Simulation summary

| formula | case | theory | remark | transition level above valence band of amorphous In2O3 (0/-1) [eV] |
|---|---|---|---|---|
| V_O–N complex near the a-HfO₂/a-In₂O₃ interface | z = 5.4 Å into amorphous HfO₂, with z = 0 at interface 1 | HSE06 | one site in one model; a metastable level; this method missed its lab check | 1.20 |